Simulation summary

An ordered monolayer of the phosphonic acid C4H11O3P (R-PO(OH)2 → RPO3H* + H*, R = butyl, H* on a surface anion) on TiO2(101) (anatase, clean surface) (5.17 molecules per nm², 2 per cell) was studied in rev-vdW-DF2 (remark: protons moved, so the layer isn't quite the equation's product), where its tail gauche bond count equals 0 per cell, its average number of bonds formed with the substrate equals 1 per molecule and its average O(molecule)–Ti(surface) bond distance equals 2.06 Å. Within LAK on r2SCAN geometries, a Zn atom (bonded to 4 O; 3.13 Å from the defect) at an O vacancy holding one H (charge +1; as H on metal; the missing O was bonded to 2 Ga and 2 Zn; nearest metals Ga at 1.9 Å, Zn at 2.1 Å, Zn at 2.5 Å, Ga at 3.0 Å and Zn at 3.1 Å) in amorphous mixed oxide of indium, gallium and zinc in the atomic proportions 1:3:6 (remark: such values missed their lab check; a learned potential made the glass) is found to have a ⁶⁷Zn C_Q of -25.5 MHz. The Vac_O-H_i complex in zircon-type hafnium orthosilicate (charge +1, Cs symmetry, atom: the defect's H, with 1 Si and 1 Hf as neighbours) was studied in r²SCAN (remark: the H fills the vacancy), where its on-site force constant along the stiffest axis (all other atoms fixed) equals 15.1 eV/Å², its on-site force constant along the intermediate principal axis (all other atoms fixed) equals 3.43 eV/Å², its minimum principal value of the onsite force-constant tensor Φii (all other atoms clamped) equals 2.10 eV/Å² and its ΔZPE (H − D, harmonic approximation) equals 67 meV. Interstitial H in Pd2Si (space group P-62m) (most stable site, H taken from H2 gas) was studied in r2SCAN+rVV10 on rescaled r2SCAN geometries (remark: not checked against measurements), where its solution energy without ZPE correction equals 0.69 eV and its energy of solution corrected for zero-point vibrations using r2SCAN frequencies equals 0.70 eV. Interstitial Cd in diamond cubic Si (space group Fd-3m) (charge +1, spin 1/2, about Td symmetry) was studied in r2SCAN on HSE06 geometries (remark: this charge is never the stable one; probably depends on the cell's size), where its net unpaired spin on all cadmium atoms combined equals 0.13 electrons and its net unpaired spin on all silicon atoms combined equals 0.87 electrons. one Mg atom on free-standing monolayer 1H-WSe2 with one Se vacancy in the upper face (where it lands from below) was studied in r2SCAN+rVV10 (remark: this method missed its lab check), where its out-of-plane position relative to the sheet center plane equals -3.54 Å. The etch step *PtCl + *Cl → PtCl2(g) (the Pt is an adatom, and takes Cl from the terrace) on Pt(111) + 5.6 Cl nm⁻² (terrace) (1.07 nm² cell) was studied in RPBE//r2SCAN+rVV10 (remark: not checked against measurements; its electronic state is in doubt; the open-shell product is less sure), where its reaction energy to the separated products equals 1.52 eV, its energy to desorb the gaseous product equals 1.62 eV and its desorption energy of the gaseous product from its lowest adsorbed form found equals 1.60 eV. the gas-phase reaction Sb(NEtMe)3 → Sb(NEtMe)2 + NEtMe was studied in a collision-limit estimate on CCSD(T)//PBE0-D3(BJ) (remark: not checked against measurements), where its upper bound on log10(k∞/s⁻¹) at 200 °C equals -5.0, its upper bound on log10(k∞/s⁻¹) at 300 °C equals -0.5 and its upper bound on log10(k∞/s⁻¹) at 400 °C equals 2.7. A Cl atom (bonded to Al and Ni of the surface) of reacted SiMe2Cl2 (split into C2H6ClSi (on Al and Ni) and Cl (on Al and Ni)) on NiAl(110) (clean surface) (coverage 1.08 per nm²) was studied in RPBE ΔSCF on r2SCAN+rVV10 geometries (remark: not checked against measurements; other products may be lower), where its core-level Cl 2p3/2 binding-energy shift (relative to Cl bonded to Si in gaseous SiMe2Cl2, after adding the adsorbate-free surface's work function) equals -2.55 eV. a neutral Ir atom interacting with a neutral Bi atom in vacuum (lowest electronic state found, head-on collision, by centre-of-mass energy) was studied in scalar-relativistic LDA (remark: not checked against measurements; lacks spin-orbit coupling, which matters here), where its r_min at 1 eV equals 1.887 Å, its r_min at 3 eV equals 1.840 Å, its r_min at 10 eV equals 1.722 Å, its r_min at 30 eV equals 1.550 Å and its r_min at 100 eV equals 1.301 Å. gaseous ZnCl(dmae) (name: chloro(2-dimethylaminoethoxo)zinc) was studied in ωB97M-V without VV10//ωB97X-D3(BJ), where its dipole moment μ equals 5.60 D. Within r2SCAN+rVV10, the reaction O-SiH2(NEt2)* + NH2 → O-SiH(NEt2)* + NH3 (hydrogen abstraction by a radical; following O-H* + SiH2(NEt2)2 → O-SiH2(NEt2)* + HNEt2; the grafted Si is bonded to one O of the surface) on low-cristobalite SiO2(101) carrying 4.9 single (Q³) SiOH groups per 100 Å² (1.63 nm² cell) is found to have a vacuum-referenced highest occupied level of the reacted slab once any volatile product has desorbed of -4.87 eV, a lowest unoccupied energy level of the product slab with respect to vacuum, without any gaseous by-product of -2.56 eV and a change in outward dipole moment per cell from the pre-reaction to the post-reaction surface (any gaseous product removed) of -0.03 e Å. Within HSE, Zr2Ni2In (space group P4/mbm) (r2SCAN structure) is found to have a product of bulk resistivity and electron mean free path for current along a, with constant mean free path of 31.2 ×10⁻¹⁶ Ω m², a ρ₀λ product along c (constant mean free path approximation) of 7.97 ×10⁻¹⁶ Ω m² and a ratio λ/⟨σ⟩ of mean free path to direction-averaged conductivity (constant λ) of 15.8 ×10⁻¹⁶ Ω m². the reaction Sc(CH3NC(CH3)NCH2)* → Sc* + CH3NC(CH3)NCH2* on Al/Sc-terminated Al3Sc(111) precovered with 12.1 N per nm² (1.16 nm² cell) was studied in rev-vdW-DF2 (remark: this method puts whole depositions too far uphill; the surface itself rearranges; the layer rearranges into a lower form than its reference; the layer rearranges into a higher form than its reference, and a lower one may exist; the layer has a lower arrangement that the search missed; may include a further rebuilding of the surface), where its reaction energy E_rxn, non-interacting separate adsorbates equals -0.21 eV. Within r2SCAN+rVV10, an N atom (in C4H15HfN4; bonded to 2 H and N; accepting an H bond from N) of the adsorbed product of the step N-Hf(NMe2)3* + N2H4 → N-Hf(NMe2)2(NHNH2)* + HNMe2 (earlier: Hf(NMe2)4 binds at N-H and loses NMe2 as HNMe2) on NH2/NH-terminated β-Si3N4(0001) with 6.0 NH2 nm⁻² and 6.0 NH nm⁻² (coverage 0.67 per nm²) (remark: the product may have lower forms) is found to have a N–H bond length of 1.02 Å, a bonded N–N distance of 1.43 Å, a H···A contact length of the accepted hydrogen bond (D = N) of 1.94 Å and a vertical distance above the highest heavy atom of the adsorbate-free surface of 1.7 Å. Within r2SCAN-D4//ωB97X-D3(BJ), the exit-channel complex of the gas-phase NbCl5 + Al(CH3)3 → Nb(CH3)Cl4 + Al(CH3)2Cl ligand exchange (singlet) (remark: not checked against measurements) is found to have a relative enthalpy at 298 K (vs. separated reactants) of -109.1 kJ/mol. Within r2SCAN+rVV10, the reaction MoCl4* → MoCl3* + Cl* (further dissociation; following MoCl5 → MoCl4* + Cl*; the grafted Mo is bonded to four Mo of the surface) on clean Mo(110) (1.12 nm² cell) is found to have a d(Mo–Cl) at the TS (bond cleaved) of 2.67 Å and a minimum possible magnitude of the imaginary frequency at the saddle point of 60 cm-1. Within RPBE on r2SCAN geometries, Ag migration by the vacancy mechanism in TaSi2 (space group P6222) (on Si's site, paired with a vacancy of Si) (remark: not checked against measurements; activation energies built on it missed their lab check) is found to have an Em along [001] of 0.86 eV, an upper bound on the 3D migration barrier of 1.04 eV and a peak energy of the highest impurity–vacancy exchange step, measured from the most strongly bound impurity–vacancy pair of 0.62 eV. Within DD-PBE0 on r2SCAN geometries, a single Cu interstitial in bond-switching amorphous SiO2 of ordinary density (charge +1, mean over cells) (remark: not checked against measurements; the glass is a bond-switching model) is found to have a migration barrier over 10 Å from the lowest-energy site of 0.74 eV. The reaction SiH3(NiPr2) → SiH2(NiPr2)* + H* (SiH3(NiPr2) = (diisopropylamino)silane) at a full inhibitor layer of aniline (bound by aniline → C6H6N* + ½ H2; 2.0 per nm²) on clean W(110) (1.48 nm² cell, gas at 10 Pa) was studied in transition-state theory on optB88-vdW//r2SCAN+rVV10 (remark: not checked against measurements; with estimated vibrations), where its decadic logarithm of the rate coefficient in s⁻¹ for reaction out of the adsorbed state at 250 °C equals 12.7. a free-standing β-Ga2O3 (001) slab (C2/m phase) with 6 cation layers (indexed on a 12.2 × 3.0 × 5.8 Å cell, 2×1 cell, with 2 HF taken up on each face per 37 Å² cell) was studied in one-shot HSE06 on r2SCAN+rVV10 orbitals and geometries (remark: not checked against measurements), where its E_surf (mean of both faces, relative to the crystal and free HF at 0 K) equals -0.47 J/m², its energy relative to the bulk β (C2/m) phase and free HF at 0 K equals -90.1 meV per cation and its adsorption energy per HF relative to the bare film (negative if favorable) equals -2.223 eV. Within r²SCAN, an O atom (bonded to 2 In and 2 Ga; 3.49 Å from the defect) at an O vacancy (charge 0; the missing O was bonded to 3 In; nearest metals In at 1.9 Å, In at 1.9 Å, In at 2.0 Å, Ga at 3.5 Å and In at 3.8 Å) in amorphous mixed oxide of indium, gallium and zinc in the atomic proportions 3:1:1 (remark: such values missed their lab check; a learned potential made the glass) is found to have an electric quadrupole coupling constant C_Q of the O-17 nucleus of 4.21 MHz and an EFG asymmetry parameter η of 0.58. Within r²SCAN, interstitial F at the metastable form of the coincidence interface of C54 TiSi2(001) with N-terminated wurtzite AlN(000-1) (one solute atom per 0.79 nm², matched at 4:9 surface cells, rotated by 0.1°, AlN strained by 2.5% and 1.9%, with a the shortest axis and c the longest) (remark: not checked against measurements; an idealized interface, with no sites tried inside the AlN; the clean interface may be only metastable; a lower, rearranged form on a fracture surface isn't counted; the conductor would break within itself first; includes a transfer of charge that parted faces wouldn't have) is found to have a free surface segregation energy, bulk TiSi2 interstitial site → AlN fracture surface (negative when surface-bound) of -2.28 eV. Within r2SCAN+rVV10, a free-standing (101) film of 8 cation layers cut from polar orthorhombic (Pca21) HfO2 (polar axis c, with 3 × (O replaced by 2 F) on each face per 36 Å² cell) (remark: not checked against measurements; it may have no barrier to the lower form; only metastable) is found to have a vacuum level difference between the polar faces (positive minus negative) of -1.59 eV and a shift in bulk-based ionization potential from the bare-slab value (averaged over both surfaces) of 2.90 eV.